{"compound": "Tl6Si5", "space_group": "R-3c", "method": "PET-MAD-S 1.6 (machine-learned potential)", "elastic tensor component C44 [GPa]": 15.84, "Hill-averaged Poisson ratio": 0.347, "longitudinal acoustic velocity (polycrystalline average) [km/s]": 2.907, "transverse sound velocity vt of the polycrystalline aggregate [km/s]": 1.406, "θD^el [K]": 158.9}
{"compound": "Ca2Pd3Au", "space_group": "R-3m", "method": "WC", "mean density of states in a window of roughly ±0.2 eV centred on EF [states/eV per atom]": 0.460}
{"compound": "Cu2Nb", "space_group": "P6/mmm, No. 191", "method": "PBEsol+DMFT", "max. long-lived d moment (PM state) [Bohr magnetons]": 0.058, "largest instantaneous d-electron local moment [Bohr magnetons]": 1.757, "quasiparticle mass enhancement 1/Z": 1.092}
{"compound": "GeSi5C6", "space_group": "Pmm2, No. 25", "system": "using the SnSi5C6 cell parameters", "method": "LDA", "calculated lowest direct band-gap energy E_dir [eV]": 1.327}
{"compound": "ordered Hg0.25Zn0.75S0.5Te0.5", "space_group": "R3m, No. 160", "method": "LDA", "heat of formation [eV atom⁻¹]": -0.48}
{"compound": "ordered Cs0.5Rb2.5AuBr2", "space_group": "C2/m, No. 12", "system": "biaxially strained by -1.5% in the (001) plane", "method": "evGW@r2SCAN", "calculated bandgap energy [eV]": 6.02}
{"compound": "PtMg3Si3Ge2", "space_group": "P-62m, No. 189", "method": "PET-OMAD-S (machine-learned potential)", "heat of formation [eV atom⁻¹]": -0.25}
{"compound": "RhNiBaGe2", "space_group": "I-4m2, No. 119", "method": "PBEsol", "remark": "without LO-TO splitting", "highest optical phonon frequency at Γ [cm-1]": 272}
{"compound": "GaGeIO6", "space_group": "P312, No. 149", "system": "using the GaPbIO6 cell parameters", "method": "r2SCAN", "wavenumber of the lowest-lying optical phonon at the Brillouin zone centre (negative if imaginary) [cm-1]": -177.0, "mean high-frequency relative permittivity": 4.600, "mean long-wavelength refractive index": 2.145}
{"compound": "ScZrAu6", "space_group": "P4/mmm", "method": "optB86b-vdW", "calculated bandgap energy [eV]": 0.00}
{"compound": "CdRb3H5", "space_group": "I4/mcm, No. 140", "method": "PBEsol", "static dielectric constant ε0": 8.8}
{"compound": "ZnSrBaGe", "space_group": "R3m, No. 160", "method": "r2SCAN", "heat of formation [eV atom⁻¹]": -0.47}
{"compound": "BeNaAs", "space_group": "P-6m2, No. 187", "method": "MACE-MPA-0 (machine-learned potential)", "elastic tensor component C44 [GPa]": 15.42, "Hill-averaged Poisson ratio": 0.223}
{"compound": "GaAl2Zn6V3", "space_group": "C2/m, No. 12", "system": "under an applied pressure of 6 GPa", "method": "PBEsol", "wavenumber of the lowest-lying optical phonon at the Brillouin zone centre (negative if imaginary) [cm-1]": 128.6}
{"compound": "AuRbS2", "space_group": "P4/mbm, No. 127", "method": "r2SCAN", "mean high-frequency relative permittivity": 5.678, "mean long-wavelength refractive index": 2.383}
{"compound": "RbOsF6", "space_group": "R-3", "system": "on the lattice of KOsF6", "method": "r2SCAN", "wavenumber of the lowest-lying optical phonon at the Brillouin zone centre (negative if imaginary) [cm-1]": 92.66}
{"compound": "ordered MgSnP1.5As0.5", "space_group": "C2, No. 5", "system": "ε_biax = +2.25% in the (001) plane, all other strains zero", "method": "PBEsol", "total energy per atom referenced to zero strain [meV per atom]": 10.14, "mean biaxial stress (tension positive) [GPa]": 2.713}
{"compound": "Au2CaGeS2Se2", "space_group": "C2, No. 5", "method": "MACE-MPA-0 (machine-learned potential)", "remark": "without LO-TO splitting", "highest optical phonon frequency at Γ [cm-1]": 324}
{"compound": "CuNi", "space_group": "Pm-3m, No. 221", "method": "PBEsol", "total magnetic moment per atom [μB per atom]": 0.07}
{"compound": "Al3NiPt2", "space_group": "R3m, No. 160", "system": "biaxially strained by +0.5% in the (11-20) plane", "method": "r2SCAN", "ε⊥ (normal to the (11-20) plane) [%]": -0.812}
{"compound": "Sn3Ge2S10", "space_group": "P-3m1", "system": "on the lattice of Sn3Ge2Se10", "method": "rVV10", "average nearest-neighbor distance [Å]": 2.652, "avg. 1NN shell distance (S site) [Å]": 2.705}
{"compound": "SnAg2MgSe4", "space_group": "I-42m, No. 121", "method": "PBEsol", "heat of formation [eV atom⁻¹]": -0.44}
{"compound": "ordered CdSe0.5Te0.5", "space_group": "P-4m2, No. 115", "system": "uniaxially strained by -2.25% along [001], zero transverse strain", "method": "LDA", "total energy per atom referenced to zero strain [meV per atom]": 3.105, "longitudinal stress in uniaxial tension (+) or compression (−) [GPa]": -1.474}
{"compound": "ordered Zn0.5Cd0.5SnPAs", "space_group": "C2, No. 5", "method": "optB88-vdW", "calculated bandgap energy [eV]": 0.00}
{"compound": "ZnAgNaS2", "space_group": "P3m1, No. 156", "method": "BEEF-vdW", "remark": "without LO-TO splitting", "highest optical phonon frequency at Γ [cm-1]": 251}
{"compound": "ordered AlP0.4As0.4Sb0.2", "space_group": "I-4m2, No. 119", "method": "r2SCAN", "volume [Å³ per atom]": 23.1}
{"compound": "Li2KF3", "space_group": "Immm, No. 71", "system": "biaxially strained by +1.6% in the (010) plane", "method": "HSE06", "volume [Å³ per atom]": 11.8}
{"compound": "Y2Sc3N5", "space_group": "R3m", "method": "PBEsol", "heat of formation [eV atom⁻¹]": -1.60}
{"compound": "ZnTe", "space_group": "P6_422, No. 181", "system": "biaxially strained by -1.2% in the (11-20) plane", "method": "WC", "total energy per atom referenced to zero strain [meV per atom]": 2.724, "mean biaxial stress (tension positive) [GPa]": -1.438}
{"compound": "YLiI4", "space_group": "C2/m, No. 12", "method": "PET-MAD-S 1.6+D3(BJ) (machine-learned potential)", "remark": "without LO-TO splitting", "highest optical phonon frequency at Γ [cm-1]": 246}
{"compound": "AlIn2Ti3", "space_group": "P4/mmm, No. 123", "method": "AM05", "heat of formation [eV atom⁻¹]": -0.28}
{"compound": "ordered PdSi0.5Ge0.5S4", "space_group": "P-1, No. 2", "method": "SCAN+rVV10", "heat of formation [eV atom⁻¹]": -0.48}